Calculated properties

| compound | space group | theory | remark | enthalpy of mixing ΔH$_{mix}$ from the Cmmm end members Ru$_{3}$Al$_{2}$Si and Ru$_{3}$Al$_{2}$Ge [meV/atom] |
|---|---|---|---|---|
| Al$_{4}$GeRu$_{6}$Si | C2/m | LDA | doubtful: it includes the strain energy of another functional's geometry | 2.947 |